Computed values

CsCl-type CoSi [Pm-3m], Al substituting for Co, 1 in 16 | WC | DOS within ~0.4 eV of E_F: 0.752 states/eV per atom | DOS spin polarization near E_F: -19.29 % | total spin magnetic moment of the cell: 3.905 Bohr magnetons | largest atomic spin magnetic moment: 0.301 Bohr magnetons
D019 WIr3, substitutional palladium impurity at the iridium site (Pd_Ir), 1-in-18 replacement | optPBE-vdW | DOS within ~0.4 eV of E_F: 0.655 states/eV per atom